First-principles data

We ran PET-OMAD-S (machine-learned potential) on β-tin nitride and found that its elastic constant C11 is 151.2 GPa, its elastic constant C12 is 109.3 GPa, its elastic constant C13 is 68.62 GPa, its elastic constant C33 is 238.1 GPa and its elastic constant C44 is -15.90 GPa. When cubic PtFe in Pm-3m (in the unit cell of CoFe) is calculated with PET-OMat-S (machine-learned potential), the elastic constant C11 is 351.8 GPa, the elastic constant C12 is 642.5 GPa and the elastic constant C44 is 292.6 GPa. We ran PET-MAD-S 1.6 (machine-learned potential) on rhombohedral LiPTe2 in R3m and found that its elastic constant C11 is 23.24 GPa, its elastic constant C12 is 55.20 GPa, its elastic constant C13 is 8.69 GPa, its elastic constant C33 is 31.39 GPa and its elastic constant C44 is 3.94 GPa. When hexagonal LaCeRu2Sn2 in P-6m2 is calculated with PET-OMat-S (machine-learned potential), the elastic constant C11 is 79.10 GPa, the elastic constant C12 is 184.0 GPa, the elastic constant C13 is 66.07 GPa, the elastic constant C33 is 59.46 GPa and the elastic constant C44 is 26.86 GPa.